Computed values

H2O2* dissociation to 2 OH* on Mo(110) with 2.3 ethylcyclopentadienyl (EtCp) per nm², in-plane cell area 1.75 nm²
functional: RPBE//rev-vdW-DF2
remark: not checked against measurements; an adsorbed state may be short-lived
reaction energy at infinite separation of the adsorbed species: -4.56 eV

Ga3AlP4 (space group P-43m), interstitial Pt, an ordered alloy
functional: HSE06 hybrid DFT
remark: a lower state may be missing; this method missed its lab check on levels
full width at half maximum of the emission band at room temperature for electron capture at charge +1: 0.30 eV

beta-Ga2O3 (space group C2/m), zinc-hafnium pair (Zn_Ga–Hf_Ga), q = +1, S = 1/2, 4-fold and 6-fold coordinated Ga sites with mean O–Ga distances of 1.84 and 2.00 Å, approximate C1 symmetry
functional: PBEsol on HSE06 geometries
net unpaired spin on all gallium atoms combined: -0.01 electrons
net unpaired spin on all hafnium atoms combined: 0.00 electrons
net unpaired spin on all oxygen atoms combined: 1.00 electrons
net unpaired spin on all zinc atoms combined: 0.01 electrons

monoclinic HfO2 (space group P21/c), Tc on Hf's site, charge +1, spin 1, about C1 symmetry, nucleus: Hf with 7 O at 2.03 to 2.24 Å, 3.41 Å from the atom with the most spin
functional: HSE06 hybrid DFT
remark: hardly checked against measurements for such a metal; the isotropic part lacks core polarization
isotropic hyperfine coupling constant of ¹⁷⁷Hf: 8.56 MHz
¹⁷⁷Hf anisotropic hyperfine parameter b (A∥ = a + 2b): 0.62 MHz

interstitial H near the interface of Si3N4 on the polar faces of GaN, 2.3 Å into the GaN from interface 1, the Ga face, (0001), of GaN against Si3N4, bonded to 1 N at charge +1, bonded to 2 Ga at charge -1
functional: HSE06 hybrid DFT
remark: one site in one model; this method missed its lab check
U_eff = E(q+1) + E(q−1) − 2E(q) at q = 0: -1.88 eV

Au (space group Fm-3m), nitrogen hopping between interstitial positions
functional: r²SCAN + harmonic transition-state theory
remark: this method missed its lab check on diffusivities
log10 of the diffusion coefficient in m²/s at 100 °C: -15.4
log10 of the diffusion coefficient in m²/s at 400 °C: -11.3
log10 of the diffusion coefficient in m²/s at 800 °C: -9.4
diffusion activation energy Q (from the slope of the Arrhenius plot at 400 °C): 0.68 eV
log10 of the diffusion pre-exponential factor D0 (m²/s) at 400 °C: -6.2

polar Pca2₁ ZrO2 with cation-site fractions of 3.12% Si and 3.12% Sn, stress-free, Zr30SiSnO64 SQS supercell, one configuration
functional: r²SCAN+rVV10
average effective coordination number of O: 3.2
average bond length lav of O: 2.114 Å

perovskite-type NaTaO3, biaxially strained (001) film, ε = +2%, Amm2 structure, pseudocubic axes apc ≤ bpc
functional: DFT-LDA
remark: the same calculation in PBEsol on the r2SCAN+rVV10 structure missed its lab check; its symmetry isn't settled
electronic contribution to the permittivity along a: 5.26
ε∞ (E ∥ b): 5.33
ε∞ (E ∥ c): 5.26

reaction W((CH3)3CN)2(N(CH3)2)2(g) + 2 (CH3)2NNH2(g) → W(s) + 4 HN(CH3)2(g) + 3 CH3NCH2(g) + CH3CN(g)
functional: r²SCAN+rVV10//rev-vdW-DF2
remark: this method missed its lab check, putting depositions too far uphill
reaction energy from total electronic energies: 3.65 eV
ΔrG at 200 °C, pi = 1 bar for every gas: -0.70 eV
ΔrG at 300 °C, pi = 1 bar for every gas: -1.53 eV
ΔrG at 400 °C, pi = 1 bar for every gas: -2.34 eV

amorphous InGaZnO4, reaction In-O + H2 → In-H + H-O of one molecule with one In-O bond, at one 2.18 Å bond picked as typical, with the attacked In bonded to 5 O, and the leaving O to 1 Ga, 1 Zn and 1 In at angles of 114° and 126° to the bond
functional: transition-state theory on r²SCAN+rVV10
remark: not checked against measurements; a learned potential made the glass; the search is unsure in glasses with a metal; reducing the cations instead may be far more favourable; no tunnelling or back reaction
log10 of the first-order rate constant in s⁻¹ at 400 °C for a molecule adjacent to the bond: 10.1
log₁₀ of the pseudo-first-order rate constant per bond in s⁻¹, in equilibrium with gas at 1 bar and 400 °C: -6.2
log10 of the first-order rate constant in s⁻¹ at 900 °C for a molecule adjacent to the bond: 11.3
log₁₀ of the pseudo-first-order rate constant per bond in s⁻¹, in equilibrium with gas at 1 bar and 900 °C: -0.8

Pt(001)/P4mm-PbTiO3(001)/Pt(001) junction in short circuit, PbO-terminated, 17 cation planes thick, fcc Pt electrodes lattice-matched to the film, sharp monodomain model, top interface's terminal cations fully replaced by Ba
functional: LDA on r²SCAN+rVV10 geometries
remark: not checked against measurements; carriers spilled into the film in r2SCAN+rVV10, so barriers and fields reflect a pinned band edge, not the interface
Δ[(φn,top + φn,bottom)/2] between polarization states (up − down): -0.58 eV

a-Al2O3-coated a-SiO2, O vacancy (charge 0; 0.5 Å into the amorphous Al2O3 from the interface; nearest its centre are Al at 1.4 Å, Al at 1.5 Å and O at 2.1 Å) in a stack
functional: PBEsol on HSE06 geometries
remark: atoms' shifts narrowly missed their lab check; one small model of the interface
defect-induced Al 2p core-level binding energy shift (initial-state approximation, single atom at 2.7 Å from the defect centre, higher-valued of 2 groups there): 0.03 eV
defect-induced O 1s BE shift in the initial-state approximation (one atom, 2.7 Å from the defect center): -0.11 eV
defect-induced O 1s BE shift in the initial-state approximation (one atom, 2.8 Å from the defect center): -0.55 eV
defect-induced O 1s BE shift in the initial-state approximation (one atom, 3.0 Å from the defect center): -0.43 eV
initial-state ΔBE(O 1s) due to the defect (single atom, lower ΔBE of 2 site types 3.1 Å from defect center): -0.39 eV
defect-induced O 1s core-level binding energy shift (initial-state approximation, single atom at 3.1 Å from the defect centre, higher-valued of 2 groups there): -0.15 eV